Calculated properties

[PBEsol] InGaPAs [P3m1], (11-20) surface, 4.1 Å film: valence band maximum below the vacuum level = 5.54 eV